DFT results

At the PBE+D3(BJ) level, a sheet of 3R-NbS2 [R3m] (3 layers) (remark: doubtful: the result may have an error that comes from the set-up or the analysis) shows a WF of 6.1 eV. According to DFT (PBE), the (111) Au surface (film thickness 4.7 Å) has a WF of 5.4 eV. Measurements on it find a work function of 5.3 eV (single crystal, (111) face). At the DFT (PBE) level, the (001) cubic ReSTe surface [F-43m] (film thickness 10.0 Å) shows a WF of 4.6 eV. According to PW91, the (110) orthorhombic ordered CuIn₀.₅Al₁.₅ surface [Fmm2] (film thickness 6.6 Å) has a WF of 4.2 eV. At the WC level, the (100) tetragonal CsAgF₃ surface [I4/mcm] (film thickness 12.6 Å) shows a WF of 6.3 eV. According to DFT (PBE), an isolated sheet of LaTe₃ has a WF of 5.1 eV. According to revPBE, the (11-20) trigonal Fe₃CoPtNi surface [P3m1] (film thickness 7.9 Å) has a WF of 4.5 eV. According to DFT (PBE), the (001) orthorhombic Co₃Cu₂ surface [Immm] (film thickness 12.6 Å) has a WF of 4.4 eV. At the DFT (PBEsol) level, the (100) monoclinic TiTaGe₂Si₂ surface [C2] (film thickness 4.3 Å) shows a WF of 4.4 eV. According to DFT (PBE), the (001) surface of Ni3In2Bi2 [C2/m] (10.4 Å film) has a WF of 4.2 eV. According to DFT-LDA, the (010) orthorhombic SrZn₂Si₂ surface [Imm2] (film thickness 4.4 Å) has a WF of 4.1 eV. According to DFT (PBE), the (11-20) trigonal RuWN₂ surface [P3m1] (film thickness 4.2 Å) has a WF of 3.9 eV. At the DFT (PBEsol) level, the (0001) hexagonal close-packed Pd surface (film thickness 6.8 Å) shows a WF of 5.5 eV. Experimentally, Pd (Fm-3m) has a work function of 4.98 eV (mean value over faces). According to DFT-LDA, a thin film exposing the (001) face of Co₃Se₄ (roughly 11 Å in thickness, outermost Se sites occupied by Te) has a WF of 4.8 eV. At the DFT (PBEsol) level, the (10-10) C14 TaMn₂ surface (film thickness 8.2 Å) (remark: doubtful) shows a WF of 4.4 eV. According to optB86b-vdW, P replacing S in a sheet of InS (25% P doping) (remark: doubtful) has a WF of 5.7 eV.